First-principles data

monoclinic Sr₂HfZrO₆ (#12) | MACE-MPA-0+D3(BJ) (machine-learned potential) (remark: without LO-TO splitting) | highest Γ-point phonon frequency: 781 cm^-1
orthorhombic Mn₃Co₃Sn₂ (#38), biaxial ε∥ = -2%, (001) plane | LDA | density of states within about 0.2 eV of the Fermi energy: 1.376 states/eV per atom | spin polarization P close to the Fermi level: -24.95 % | highest spin magnetic moment among all atomic sites: 2.016 μB
cubic WMoO₆ (#225) | PBE (remark: doubtful: the gap is so narrow that the bands may be inverted) | directionally averaged hole effective mass (harmonic mean): 1.742 m₀
trigonal Sn₃Se₂Te (#164), biaxial ε∥ = -0.75%, (0001) plane | PBEsol | E(ε) − E(0): 0.818 meV per atom | ⟨σ∥⟩ (tension positive): -0.554 GPa
hexagonal Cd₄Ga₂O₇ (#194) | SevenNet-l3i5 (machine-learned potential) | lowest optical phonon frequency at Γ (imaginary shown as negative): 12.49 cm^-1
trigonal W₂MoO₉ (#164) | SevenNet-l3i5 (machine-learned potential) | Hill shear modulus: 111.4 GPa | Hill Young's modulus EH: 284.4 GPa | C11: 357.7 GPa | C12: 107.1 GPa | C13: 173.7 GPa | C33: 289.9 GPa
cubic PbMgFeH₆ (#216), at 8 gigapascals | PBE | calculated minimum direct band gap: 0.437 eV
tetragonal Cu₂ZnGeTe₄ (#82), biaxial ε∥ = +0.8%, (001) plane | r2SCAN | strain along the (001) plane normal: -0.876 %